Simulation summary

Compound & Space group & Case & Functional & Result \\
\hline
tetragonal MgZnTe$_2$ & I$\bar{4}$2d, no. 122 & - & r2SCAN with spin-orbit coupling & ΔE$_{valley}$ (VBM, r2SCAN) 0.000 meV \\
tetragonal Sr$_2$FeO$_3$Br & I4mm, no. 107 & - & r2SCAN+U+rVV10 & theoretical density 4.75 g cm⁻³; energy relative to competing phases 63 meV atom⁻¹ \\
monoclinic MnMoBr$_5$ & C2/m, no. 12 & - & r2SCAN+U+rVV10 & formation enthalpy -0.98 eV atom⁻¹ \\
PbAlSnBr7 & P3 & - & optB86b-vdW & theoretical density 4.30 g cm⁻³; energy relative to competing phases 64 meV atom⁻¹ \\
K2NiF4-type Ba$_2$PbO$_4$ & - & start: r²SCAN & G0W0 from r2SCAN & minimum direct gap from r²SCAN-based G₀W₀ 3.25 eV; E$_g$,dir − E$_g$ (G0W0 on r2SCAN) 0.62 eV \\
MoRuB4 & Pmmn & - & r²SCAN & average volume per atom 9.1 A^3/atom \\
NaMg3InS5 & C2/m & - & DD-RSH-CAM with spin-orbit coupling & calculated smallest vertical gap relative to the band gap E$_g$, both from DD-RSH-CAM 0.00 eV \\
orthorhombic K$_2$NiAs$_2$ & Immm, no. 71 & - & GGA-PBE & formation enthalpy -0.37 eV atom⁻¹ \\